First-principles data

ωB97M-V//r2SCAN+rVV10 with a CCSD(T) cluster correction run on SiO2(101) (α-cristobalite) with 4.9 F nm⁻², ligand transfer F* + SnCl2 → Cl* + SnFCl, which hands Cl to a top Si atom (originally bonded to 3 O and 1 F), 1.63 nm² cell (remark: r2SCAN+rVV10 missed its lab check on barriers; a lower path may exist) finished: E_a from the adsorbed state = 1.37 eV, energy of the TS referenced to the separated reactants = 0.86 eV, reverse activation energy from the adsorbed products = 0.53 eV, overall activation energy with desorption included, taken as the largest climb from any state to a later one = 1.37 eV